Calculated properties

O6SiSn2Zr (Amm2, no. 38)
functional: DFT-PBEsol
calculated smallest direct gap: 1.887 eV

CaSrTi2O6 (Pmm2), -1% biaxial strain in the (001) plane
functional: r2SCANh
calculated smallest direct gap: 3.873 eV

BaSnTe2 (R-3m, no. 166), fixed BaHgTe2 cell
functional: HSE06@PBE
calculated smallest direct gap: 1.582 eV

YSc3In2N6 (Cm), -0.75% uniaxial strain along [100]
functional: DFT-PBE
calculated smallest direct gap: 1.026 eV